DFT results

TiRu2Si, film with its surfaces parallel to the (110) planes, ~15 Å thick, outermost Si replaced by Sn; WC; electronic DOS in a window of about ±0.2 eV centered on the Fermi energy: 0.397 states/eV per atom
Sr2CaNi7B2 (space group C2/m, #12), substitutional Pt on the Ni site (Pt_Ni) (6-fold site), substituted fraction x = 1/21; GGA-PBEsol; ΔE_sub: -1.68 eV
GeCu2O4 (space group C2/c); mBJ; calculated largest Eg near the Fermi energy: 2.639 eV; calculated HOMO-LUMO gap: 2.639 eV
Be13AsTe12 (space group P-1, #2), dopant pair: middle; GFN1-xTB (tight binding) (remark: doubtful: it relaxed to a cell whose proportions differ from the given one's by over 8%); defect pairing energy (negative when pairing is favourable): -0.056 eV
Cu2Ti3CrS8 (space group R-3m), neutral Cu-on-Ti antisite, 28-atom cell, from the pure elements; r2SCAN+rVV10 (remark: not the ground state; doubtful: it includes the strain energy of another functional's geometry); defect formation enthalpy ΔHf: 4.23 eV
ErCrO3 (space group Pnma, #62), (100) surface plane, d_slab = 5.5 Å; PBEsol+DMFT; largest screened d-shell local moment in the paramagnetic phase: 2.815 μB; largest instantaneous d-shell moment m_inst: 2.978 μB
In2Ga4P3As3 (space group P1, #1); HSE; calculated largest Eg near the Fermi energy: 1.012 eV; calculated HOMO-LUMO gap: 1.012 eV
Cd4ZnSeTe4 (space group R3m, #160), (11-20) surface plane, d_slab = 6.7 Å; r²SCAN; average nearest-neighbor distance: 2.685 Å; geometric slab thickness excluding atomic radii: 5.083 Å; shortest interatomic distance: 2.585 Å
TaW2Mo, film with its surfaces parallel to the (010) planes, thickness ≈ 11 Å, indices referred to the ordered cell; MS-PBEl; work function: 4.63 eV
NiAgF2 (space group R-3m, #166), (11-20) surface plane, d_slab = 4.4 Å; r²SCAN; total magnetic moment per atom: 0.44 Bohr magnetons per atom
Ag3Al (space group P-6m2, #187); r²SCAN; E_form: -0.04 eV/atom
MnCoSe2 (space group P-4m2, #115), nanosheet, N = 2 layers; HSE (remark: doubtful); total magnetic moment per atom: 0.50 Bohr magnetons per atom
SrBe2PAs (space group I4mm, #107), neutral As vacancy (V_As), 25-atom host supercell, chemical potentials taken from the elemental phases; MS2 (remark: doubtful: it includes the strain energy of another functional's geometry); defect formation enthalpy ΔHf: 3.08 eV
FeIr2 (space group C2/m, #12), (001) surface plane, d_slab = 12.1 Å; r²SCAN (remark: not the ground state); total magnetic moment per atom: 1.08 Bohr magnetons per atom
SrTe2 (space group I4/mcm, #140), neutral Te vacancy (V_Te), tellurium-rich, 48 atoms/cell; GGA-PBEsol; defect formation enthalpy ΔHf: 0.78 eV
Ti2VC3 (space group I4/mmm), (100) surface, 6.0 Å film; HSE; work function: 3.54 eV